First-principles data

Within rev-vdW-DF2, the (110) face of RuPtZnAl [F$\bar{4}$3m, cubic] (4.2 Å thick film) is found to have a D(E) averaged from about 0.2 eV below to about 0.2 eV above E$_F$ of 0.972 states/eV per atom.
The (100) surface of CaPd2In7 [I4/mmm] (6.9 Å film) was studied in HSE12, where its D(E) averaged from about 0.2 eV below to about 0.2 eV above E$_F$ equals 0.464 states/eV per atom.
Within PBEsol, a (010)-oriented film of TaWMo$_2$ (~9 Å thick, indexed on the ordered crystal's axes, outermost Mo replaced by Ti) is found to have a D(E) averaged from about 0.2 eV below to about 0.2 eV above E$_F$ of 1.119 states/eV per atom.
A sheet of NiSe2 [P-3m1] (5 layers) was studied in optB86b-vdW, where its D(E) averaged from about 0.2 eV below to about 0.2 eV above E$_F$ equals 0.496 states/eV per atom.